DFT results

Crystal; Case; Functional; Remark; Result
InGaZnO4 (R3m) with Sb on 6.25% of the Zn sites (7.7×10²⁰ cm⁻³); crystal with Ga and Zn in separate layers, periodic array of neutral dopants, at the undoped r2SCAN lattice, site symmetry m, no spin-orbit coupling; DFT (r2SCAN); not checked against measurements; electron Fermi energy (E_F − E_c) with the donors replaced by host atoms and their electrons compensated by jellium 1.003 eV
SiGe:P (F-43m, N_P = 7.3×10²⁰ cm⁻³, 3.12% of Si sites); neutral dopants arranged periodically in an ordered alloy, fixed undoped r2SCAN cell, without spin-orbit interaction; TASK on r2SCAN geometries; not checked against measurements; "height of the Fermi level above the conduction band bottom for rigid-band doping of the pure crystal to the same free-electron density 0.237 eV; D(E_F) for rigid bands of the pure host at matched electron density 4.6e+21 per eV per cm³"
3C-SiC (space group F-43m) doped with 1.8×10²¹ cm⁻³ P occupying 3.7% of the Si sites; neutral dopants in a periodic supercell, undoped r2SCAN lattice parameters, without SOC; HSE06 on r2SCAN geometries; not checked against measurements; "height of the Fermi level above the conduction band bottom for rigid-band doping of the pure crystal to the same free-electron density 0.728 eV; D(E_F) for rigid bands of the pure host at matched electron density 4.2e+21 per eV per cm³"
cubic In2O3 (space group Ia-3) in which F replaces 2.08% of the O atoms (9.5×10²⁰ cm⁻³); neutral dopants in a periodic supercell, undoped r2SCAN lattice parameters, without SOC; TASK on r2SCAN geometries; not checked against measurements; electron Fermi energy (E_F − E_c) with the donors replaced by host atoms and their electrons compensated by jellium 1.119 eV
GaAs:Sn (F-43m, N_Sn = 6.9×10²⁰ cm⁻³, 3.12% of Ga sites); neutral dopants in a periodic supercell, undoped r2SCAN lattice parameters, without SOC; LAK on r2SCAN geometries; "not checked against measurements; the sampled k-points may miss some valleys"; Fermi energy E_F above the conduction-band minimum (CBM) 0.569 eV
monoclinic β polymorph of Ga2O3 (C2/m) with O-site Cl doping (site fraction 2.78%, dopant density 1.6×10²¹/cm³); neutral impurity under periodic boundary conditions, site surrounded by 3 Ga (1 being tetrahedral), site-symmetry group m (C_s), cell held at the undoped r2SCAN lattice, without spin-orbit coupling; HSE06 on r2SCAN geometries; not checked against measurements; electron Fermi energy (E_F − E_c) with the donors replaced by host atoms and their electrons compensated by jellium 1.434 eV
3C-SiC (space group F-43m) doped with 1.5×10²¹ cm⁻³ Te occupying 3.12% of the Si sites; ordered neutral dopants, r2SCAN lattice parameters of the pristine host, site symmetry -43m, spin-orbit coupling neglected; DFT (r2SCAN); "not checked against measurements; another form is close in energy, and other methods may prefer it"; Fermi energy E_F above the conduction-band minimum (CBM) 0.902 eV
InAs:Si (F-43m, N_Si = 2.8×10²⁰ cm⁻³, 1.56% of In sites); ordered neutral dopants, r2SCAN+rVV10 lattice parameters of the pristine host, spin-orbit coupling neglected; TASK on r2SCAN geometries; "not checked against measurements; the sampled k-points may miss some valleys"; electron Fermi energy (E_F − E_c) with the donors replaced by host atoms and their electrons compensated by jellium 1.133 eV
β-Ga2O3 (C2/m) with Sn on 8.33% of the Ga sites (3.2×10²¹ cm⁻³); periodic array of neutral dopants, site beside 6 O, at the undoped r2SCAN lattice, site symmetry m, no spin-orbit coupling; HSE06 on r2SCAN geometries; not checked against measurements; electron Fermi energy (E_F − E_c) with the donors replaced by host atoms and their electrons compensated by jellium 2.039 eV
bulk ZnO (P63mc) in which boron occupies 2.78% of the zinc positions (impurity density 1.2×10²¹ cm⁻³); neutral dopants in a periodic supercell, undoped r2SCAN lattice parameters, without SOC; LAK on r2SCAN geometries; not checked against measurements; electron Fermi energy (E_F − E_c) with the donors replaced by host atoms and their electrons compensated by jellium 1.185 eV
InAs:Ge (F-43m, N_Ge = 2.8×10²⁰ cm⁻³, 1.56% of In sites); ordered neutral dopants, r2SCAN+rVV10 lattice parameters of the pristine host, spin-orbit coupling neglected; LAK on r2SCAN geometries; "not checked against measurements; the sampled k-points may miss some valleys"; electron Fermi energy (E_F − E_c) with the donors replaced by host atoms and their electrons compensated by jellium 1.072 eV
monoclinic β polymorph of Ga2O3 (C2/m) with Ga-site Hf doping (site fraction 8.33%, dopant density 3.2×10²¹/cm³); dopants: neutral and periodic, site neighbors: 6 O, lattice: undoped r2SCAN, SOC: off; TASK on r2SCAN geometries; not checked against measurements; "height of the Fermi level above the conduction band bottom for rigid-band doping of the pure crystal to the same free-electron density 1.813 eV; D(E_F) for rigid bands of the pure host at matched electron density 3.6e+21 per eV per cm³"